First-principles data

At the GGA-PBEsol level, BaIrRhO₆ (P312, #149) (+1% uniaxial strain along [0001], other dimensions held) shows a computed band gap E_g of 0.00 eV. At the LDA+U level, SrV₂PdS₈ (P3̄, #147) (remark: without LO-TO splitting) shows an ω_max(Γ) of 528 1/cm. At the GGA-PBEsol level, ordered Sr₀.₅Ca₀.₅AgP (P3̄m1, #164) shows a K_0 of 67 GPa. According to r²SCAN, ordered Sc₀.₆Al₀.₄N (I4/mmm, #139) has a mean atomic volume of 10.4 A^3/atom. At the AM05 level, BeZn₂O₃ (Imm2, #44) shows a computed band gap E_g of 1.82 eV. At the MACE-MPA-0 (machine-learned potential) level, InAl₆Sb₃As₄ (C2/m, #12) (at 2 GPa) shows a lowest optical phonon frequency at Γ (imaginary shown as negative) of 47.72 1/cm. At the r²SCAN level, ordered YIn₀.₅Ga₀.₅N₂ (Amm2, #38) shows a mean atomic volume of 15.8 A^3/atom. According to WC, TaNi5 (P-62m) (-1.5% uniaxial strain along [0001]) has a density of states within about 0.2 eV of the Fermi energy of 0.753 states/eV per atom. At the HSEsol level, KNa₄CuO₂Se (P4/mmm, #123) shows a computed minimum direct band gap of 2.838 eV. At the HSE level, ordered GeS₀.₅Se₀.₅Te (P3m1, #156) (on the lattice of Hf2SSeTe2) shows a computed band gap E_g of 0.00 eV. At the PET-OMAD-S (machine-learned potential) level, Zr2Sn (I4/mmm) shows a formation energy of -0.48 eV atom⁻¹. According to r²SCAN, InB₄NP₄ (R3m, #160) has a density of 3.917 g/cm³, an average nearest-neighbor distance ⟨d_NN⟩ of 1.899 Å, a cell length a of 3.270 Å, a unit-cell parameter c of 40.66 Å and a mean radius of the first coordination shell around the phosphorus site of 1.992 Å.